Calculated properties

monoclinic AlGaO₃ (C2/m) | r2SCAN | rms displacement of Ga along the a axis at 298 K 0.063 Å | b-axis RMS displacement of Ga at 298 K 0.058 Å | root mean square atomic displacement (Ga, ∥ c, 298 K) 0.057 Å | rms displacement of Al along the a axis at 298 K 0.060 Å | b-axis RMS displacement of Al at 298 K 0.059 Å | root mean square atomic displacement (Al, ∥ c, 298 K) 0.064 Å
orthorhombic Zn₂SeO₃F₂ (Pnma) | r2SCAN | rms displacement of O along the a axis at 298 K 0.104 Å | b-axis RMS displacement of O at 298 K 0.080 Å | root mean square atomic displacement (O, ∥ c, 298 K) 0.102 Å | rms displacement of F along the a axis at 298 K 0.086 Å | b-axis RMS displacement of F at 298 K 0.119 Å | root mean square atomic displacement (F, ∥ c, 298 K) 0.097 Å
monoclinic Ba₂MnO₆H₆ (P2₁/c) | r2SCAN+U | rms displacement of O along the a axis at 298 K 0.129 Å | b-axis RMS displacement of O at 298 K 0.125 Å | root mean square atomic displacement (O, ∥ c, 298 K) 0.124 Å | rms displacement of H along the a axis at 298 K 0.175 Å | b-axis RMS displacement of H at 298 K 0.187 Å | root mean square atomic displacement (H, ∥ c, 298 K) 0.168 Å
trigonal SnEuSbO₆ (P312) | r2SCAN | root mean square atomic displacement (O, ∥ c, 298 K) 0.086 Å | rms vibrational amplitude of oxygen in a direction perpendicular to c at 298 K 0.081 Å
ZrCuSiAs-type LaMnAsO (P4/nmm) | r2SCAN | root mean square atomic displacement (O, ∥ c, 298 K) 0.095 Å | rms vibrational amplitude of oxygen in a direction perpendicular to c at 298 K 0.079 Å
monoclinic vanadium dioxide (C2/m) | r2SCAN+U | rms displacement of V along the a axis at 298 K 0.061 Å | b-axis RMS displacement of V at 298 K 0.060 Å | root mean square atomic displacement (V, ∥ c, 298 K) 0.058 Å | rms displacement of O along the a axis at 298 K 0.075 Å | b-axis RMS displacement of O at 298 K 0.081 Å | root mean square atomic displacement (O, ∥ c, 298 K) 0.080 Å
rhombohedral Hf₃K₂OF₁₂ (R3̄m) | r2SCAN | root mean square atomic displacement (K, ∥ c, 298 K) 0.159 Å | rms vibrational amplitude of potassium in a direction perpendicular to c at 298 K 0.135 Å | root mean square atomic displacement (Hf, ∥ c, 298 K) 0.078 Å | rms vibrational amplitude of hafnium in a direction perpendicular to c at 298 K 0.063 Å | root mean square atomic displacement (O, ∥ c, 298 K) 0.101 Å | rms vibrational amplitude of oxygen in a direction perpendicular to c at 298 K 0.067 Å
rhombohedral cesium cadmium nitrite (R3) | r2SCAN | root mean square atomic displacement (Cs, ∥ c, 298 K) 0.136 Å | rms vibrational amplitude of cesium in a direction perpendicular to c at 298 K 0.139 Å | root mean square atomic displacement (Cd, ∥ c, 298 K) 0.116 Å | rms vibrational amplitude of cadmium in a direction perpendicular to c at 298 K 0.122 Å | root mean square atomic displacement (N, ∥ c, 298 K) 0.132 Å | rms vibrational amplitude of nitrogen in a direction perpendicular to c at 298 K 0.134 Å
Fe2P-type barium iodide | r2SCAN+rVV10 | root mean square atomic displacement (Ba, ∥ c, 298 K) 0.149 Å | rms vibrational amplitude of barium in a direction perpendicular to c at 298 K 0.142 Å | root mean square atomic displacement (I, ∥ c, 298 K) 0.149 Å | rms vibrational amplitude of iodine in a direction perpendicular to c at 298 K 0.147 Å
CaWO4 (I41/a) | r2SCAN | root mean square atomic displacement (Ca, ∥ c, 298 K) 0.082 Å | rms vibrational amplitude of calcium in a direction perpendicular to c at 298 K 0.085 Å | root mean square atomic displacement (W, ∥ c, 298 K) 0.086 Å | rms vibrational amplitude of tungsten in a direction perpendicular to c at 298 K 0.071 Å | root mean square atomic displacement (O, ∥ c, 298 K) 0.097 Å | rms vibrational amplitude of oxygen in a direction perpendicular to c at 298 K 0.097 Å
Ba2SrCaS4 (P2/m) | r2SCAN+rVV10 | rms displacement of Ca along the a axis at 298 K 0.102 Å | b-axis RMS displacement of Ca at 298 K 0.104 Å | root mean square atomic displacement (Ca, ∥ c, 298 K) 0.098 Å | rms displacement of S along the a axis at 298 K 0.098 Å | b-axis RMS displacement of S at 298 K 0.097 Å | root mean square atomic displacement (S, ∥ c, 298 K) 0.098 Å
rhombohedral Ti₂ZnMgO₆ (R3) | r2SCAN | root mean square atomic displacement (Mg, ∥ c, 298 K) 0.073 Å | rms vibrational amplitude of magnesium in a direction perpendicular to c at 298 K 0.073 Å | root mean square atomic displacement (Zn, ∥ c, 298 K) 0.087 Å | rms vibrational amplitude of zinc in a direction perpendicular to c at 298 K 0.075 Å | root mean square atomic displacement (Ti, ∥ c, 298 K) 0.064 Å | rms vibrational amplitude of titanium in a direction perpendicular to c at 298 K 0.064 Å
monoclinic Ba₂GeP₂ (P2₁/c) | r2SCAN+rVV10 | rms displacement of Ba along the a axis at 298 K 0.108 Å | b-axis RMS displacement of Ba at 298 K 0.102 Å | root mean square atomic displacement (Ba, ∥ c, 298 K) 0.102 Å | rms displacement of Ge along the a axis at 298 K 0.096 Å | b-axis RMS displacement of Ge at 298 K 0.105 Å | root mean square atomic displacement (Ge, ∥ c, 298 K) 0.094 Å
orthorhombic PtNa₂O₃ (Fddd) | r2SCAN | rms displacement of O along the a axis at 298 K 0.074 Å | b-axis RMS displacement of O at 298 K 0.072 Å | root mean square atomic displacement (O, ∥ c, 298 K) 0.072 Å
CdPtCl6 (P-31c) | r2SCAN+rVV10 | root mean square atomic displacement (Cd, ∥ c, 298 K) 0.177 Å | rms vibrational amplitude of cadmium in a direction perpendicular to c at 298 K 0.133 Å | root mean square atomic displacement (Pt, ∥ c, 298 K) 0.126 Å | rms vibrational amplitude of platinum in a direction perpendicular to c at 298 K 0.121 Å | root mean square atomic displacement (Cl, ∥ c, 298 K) 0.155 Å | rms vibrational amplitude of chlorine in a direction perpendicular to c at 298 K 0.154 Å
monoclinic sodium tetrafluoroberyllate (P2₁/c) | r2SCAN | rms displacement of F along the a axis at 298 K 0.127 Å | b-axis RMS displacement of F at 298 K 0.128 Å | root mean square atomic displacement (F, ∥ c, 298 K) 0.131 Å
rhombohedral ScLaBa₃S₆ (R3̄c) | r2SCAN+rVV10 | root mean square atomic displacement (Ba, ∥ c, 298 K) 0.097 Å | rms vibrational amplitude of barium in a direction perpendicular to c at 298 K 0.095 Å | root mean square atomic displacement (La, ∥ c, 298 K) 0.073 Å | rms vibrational amplitude of lanthanum in a direction perpendicular to c at 298 K 0.092 Å | root mean square atomic displacement (Sc, ∥ c, 298 K) 0.076 Å | rms vibrational amplitude of scandium in a direction perpendicular to c at 298 K 0.089 Å
orthorhombic AuLaOSe (Cmme) | r2SCAN | rms displacement of O along the a axis at 298 K 0.082 Å | b-axis RMS displacement of O at 298 K 0.084 Å | root mean square atomic displacement (O, ∥ c, 298 K) 0.098 Å | rms displacement of Se along the a axis at 298 K 0.099 Å | b-axis RMS displacement of Se at 298 K 0.110 Å | root mean square atomic displacement (Se, ∥ c, 298 K) 0.092 Å
monoclinic TiNiY₂O₆ (P2₁/c) | r2SCAN+U | rms displacement of Ti along the a axis at 298 K 0.062 Å | b-axis RMS displacement of Ti at 298 K 0.063 Å | root mean square atomic displacement (Ti, ∥ c, 298 K) 0.062 Å | rms displacement of O along the a axis at 298 K 0.075 Å | b-axis RMS displacement of O at 298 K 0.073 Å | root mean square atomic displacement (O, ∥ c, 298 K) 0.076 Å
hexagonal Ni₄LaB (P6/mmm) | r2SCAN | root mean square atomic displacement (La, ∥ c, 298 K) 0.079 Å | rms vibrational amplitude of lanthanum in a direction perpendicular to c at 298 K 0.081 Å | root mean square atomic displacement (Ni, ∥ c, 298 K) 0.072 Å | rms vibrational amplitude of nickel in a direction perpendicular to c at 298 K 0.082 Å | root mean square atomic displacement (B, ∥ c, 298 K) 0.076 Å | rms vibrational amplitude of boron in a direction perpendicular to c at 298 K 0.076 Å
monoclinic CoLa₂GeO₆ (P2₁/c) | r2SCAN+U | rms displacement of La along the a axis at 298 K 0.070 Å | b-axis RMS displacement of La at 298 K 0.074 Å | root mean square atomic displacement (La, ∥ c, 298 K) 0.070 Å | rms displacement of Co along the a axis at 298 K 0.064 Å | b-axis RMS displacement of Co at 298 K 0.066 Å | root mean square atomic displacement (Co, ∥ c, 298 K) 0.066 Å
AgAlSe2 (P42/m) | r2SCAN+rVV10 | root mean square atomic displacement (Ag, ∥ c, 298 K) 0.294 Å | rms vibrational amplitude of silver in a direction perpendicular to c at 298 K 0.198 Å | root mean square atomic displacement (Al, ∥ c, 298 K) 0.133 Å | rms vibrational amplitude of aluminum in a direction perpendicular to c at 298 K 0.163 Å | root mean square atomic displacement (Se, ∥ c, 298 K) 0.155 Å | rms vibrational amplitude of selenium in a direction perpendicular to c at 298 K 0.157 Å
monoclinic K₃VO₈C (Cm) | r2SCAN | rms displacement of C along the a axis at 298 K 0.113 Å | b-axis RMS displacement of C at 298 K 0.119 Å | root mean square atomic displacement (C, ∥ c, 298 K) 0.118 Å | rms displacement of O along the a axis at 298 K 0.142 Å | b-axis RMS displacement of O at 298 K 0.145 Å | root mean square atomic displacement (O, ∥ c, 298 K) 0.138 Å
tetragonal Bi₂Ni₄Ti₃Sb₂ (I4̄2m) | r2SCAN | root mean square atomic displacement (Sb, ∥ c, 298 K) 0.077 Å | rms vibrational amplitude of antimony in a direction perpendicular to c at 298 K 0.065 Å
rhombohedral Sn₂MnZnO₆ (R3) | r2SCAN+U | root mean square atomic displacement (O, ∥ c, 298 K) 0.085 Å | rms vibrational amplitude of oxygen in a direction perpendicular to c at 298 K 0.075 Å
monoclinic MnCo₂Se₄ (C2/m) | r2SCAN | rms displacement of Co along the a axis at 298 K 0.084 Å | b-axis RMS displacement of Co at 298 K 0.074 Å | root mean square atomic displacement (Co, ∥ c, 298 K) 0.071 Å | rms displacement of Mn along the a axis at 298 K 0.093 Å | b-axis RMS displacement of Mn at 298 K 0.100 Å | root mean square atomic displacement (Mn, ∥ c, 298 K) 0.102 Å
tetragonal Au₂Sr₅O₈ (I4/mmm) | r2SCAN | root mean square atomic displacement (Sr, ∥ c, 298 K) 0.090 Å | rms vibrational amplitude of strontium in a direction perpendicular to c at 298 K 0.090 Å | root mean square atomic displacement (Au, ∥ c, 298 K) 0.073 Å | rms vibrational amplitude of gold in a direction perpendicular to c at 298 K 0.069 Å | root mean square atomic displacement (O, ∥ c, 298 K) 0.095 Å | rms vibrational amplitude of oxygen in a direction perpendicular to c at 298 K 0.089 Å
orthorhombic Tl₂P₂S₆ (Immm) | r2SCAN | rms displacement of S along the a axis at 298 K 0.174 Å | b-axis RMS displacement of S at 298 K 0.173 Å | root mean square atomic displacement (S, ∥ c, 298 K) 0.158 Å
monoclinic ordered In₁.₇₅Ga₀.₂₅O₃ (C2/c) | r2SCAN | rms displacement of In along the a axis at 298 K 0.064 Å | b-axis RMS displacement of In at 298 K 0.064 Å | root mean square atomic displacement (In, ∥ c, 298 K) 0.064 Å | rms displacement of Ga along the a axis at 298 K 0.063 Å | b-axis RMS displacement of Ga at 298 K 0.066 Å | root mean square atomic displacement (Ga, ∥ c, 298 K) 0.065 Å
monoclinic V₅KS₈ (Cm) | r2SCAN | rms displacement of K along the a axis at 298 K 0.176 Å | b-axis RMS displacement of K at 298 K 0.124 Å | root mean square atomic displacement (K, ∥ c, 298 K) 0.156 Å | rms displacement of V along the a axis at 298 K 0.083 Å | b-axis RMS displacement of V at 298 K 0.079 Å | root mean square atomic displacement (V, ∥ c, 298 K) 0.082 Å
monoclinic FeB₄O₇ (P2₁/m) | r2SCAN+U | rms displacement of Fe along the a axis at 298 K 0.066 Å | b-axis RMS displacement of Fe at 298 K 0.064 Å | root mean square atomic displacement (Fe, ∥ c, 298 K) 0.068 Å | rms displacement of B along the a axis at 298 K 0.059 Å | b-axis RMS displacement of B at 298 K 0.058 Å | root mean square atomic displacement (B, ∥ c, 298 K) 0.059 Å
CaGeSeO6 (P-31c) | r2SCAN | root mean square atomic displacement (O, ∥ c, 298 K) 0.081 Å | rms vibrational amplitude of oxygen in a direction perpendicular to c at 298 K 0.074 Å